{"formula": "non-crystalline InGaZnO₄ formed by cooling at 270 kelvin per picosecond", "case": "O atom (bonded to 2 Ga and 1 Zn; 2.28 Å from the defect) at an O vacancy holding one H (charge -1; as H on metal; the missing O was bonded to 2 In, 1 Ga and 1 Zn; nearest metals In at 1.9 Å, Ga at 1.9 Å, Zn at 2.0 Å, In at 2.7 Å and Ga at 3.6 Å)", "xc": "HSE06 on r2SCAN geometries", "remark": "such values missed their lab check; a learned potential made the glass; it may ionize in a larger cell; metals trap two of the electrons, and in HSE06 such forms are almost never as stable as charge +1; the sign means little, as η is near 1", "¹⁷O quadrupolar coupling constant C_Q [MHz]": 4.85}